Simulation summary

compound & system & functional & remark & bulk energy difference ΔE, parent phase minus monoclinic (P21/c) phase [meV per cation] \\
\hline
vacuum-separated HfO2 (011) slab containing 8 cation planes and constructed from the non-centrosymmetric orthorhombic structure (space group Pca2_1) & polar along c, each face carrying 4 H2O per 37 Å² surface cell & r²SCAN on r²SCAN+rVV10 geometries & not checked against measurements & 61.7 \\
a free-standing (101) film of 16 cation layers cut from polar orthorhombic (Pca21) Hf0.5Zr0.5O2 & polar axis c, Hf and Zr in alternate planes, bare & one-shot HSE06 on r²SCAN+rVV10 orbitals and geometries & not checked against measurements & 66.1 \\
a free-standing (001) film of 5 cation layers cut from non-polar orthorhombic (Pbcn) ZrO2 & indexed on a 5.0 × 5.6 × 5.2 Å cell, bare & r²SCAN+rVV10 & not checked against measurements & 142.5 \\